crystal	symmetry	system	experiment	functional	calculated E_g [eV]
ordered SnS0.5Se1.5	P-1	-	-	rev-vdW-DF2	0.19
Ti4TaRu intermetallic	C2/m	(010)-oriented surface, 8.9-Å-thick slab	-	r2SCAN	0.00
Nb2Ni2GeSi	Pmc21	(010) surface, 7.1 Å film	-	HSE12	0.00
LaY2RhPd2Sn3	Amm2	-	-	HSE03	0.00
Sc2NbZn	P4/mmm	(110) surface, 6.5 Å film	-	HSE03	0.00
Co3Sn4 intermetallic	R-3m	(10-11)-oriented surface, 10.3-Å-thick slab	-	optPBE-vdW	0.00
Sc2PBi (11-20)	R-3m	3.8-Å-thick slab	-	HSE06	1.18
VFeGa intermetallic	-	film, in (110) orientation,, slab thickness of about 10 Å	-	HSE12	0.00
magnesium oxide MgO	Fm-3m	-	band gap 7.6 eV	r2SCAN-L	5.37
ZrTi2Nb6	C2/m	(110) surface, 8.3 Å film	-	r2SCAN+SOC	0.00
Fe5Sn intermetallic	C2/m	(110)-oriented surface, 14.2-Å-thick slab	-	HSE12s	0.00
BaCuSeF (100)	P4/nmm	6.2-Å-thick slab	BaCuSeF (P4/nmm): band gap 3.0 eV (298 K, bulk sample, undoped)	HISS+SOC	2.32